Calculations on orthorhombic PdPt2Tl3 (space group #65) with r2SCAN+rVV10, from the Fermi surface yield an average unscreened plasma frequency of 5.39 eV.
Calculations on Ru3Rh3Ge8 (space group C2) with a sum over the Fermi surface (r2SCAN on LDA's structure, without spin-orbit coupling) yield an average unscreened plasma frequency of 2.00 eV, a min. plasma freq. over all directions of 1.73 eV, a highest Drude plasma frequency along any direction of 2.32 eV, a square root of the Fermi-surface average of v_F² of 2.38 10⁵ m/s, a resistivity scaling figure of merit ρ_0 × λ of 31.6 10⁻¹⁶ Ω m² and a resistivity times electron mean free path along the axis where the product is smallest of 25.6 10⁻¹⁶ Ω m².
With r2SCAN, from the Fermi surface, we obtain for rhombohedral Ca5La4Pd6 (space group #146) an average unscreened plasma frequency of 1.36 eV.
With r2SCAN, from the Fermi surface, we obtain for Li2NiSn2 (space group I4/mmm) an average unscreened plasma frequency of 4.77 eV.
With r2SCAN, from the Fermi surface, we obtain for tetragonal Sc4Sn2Ge (space group #122) an average unscreened plasma frequency of 0.83 eV.
With r2SCAN, from the Fermi surface, we obtain for orthorhombic ThPd2 (space group #63) an average unscreened plasma frequency of 4.19 eV.
Calculations on tetragonal PtAuZn2 (space group #123) with r2SCAN, from the Fermi surface yield an average unscreened plasma frequency of 7.02 eV.
Calculations on tetragonal ScFeGa5 (space group #123) with r2SCAN, from the Fermi surface yield an average unscreened plasma frequency of 3.16 eV.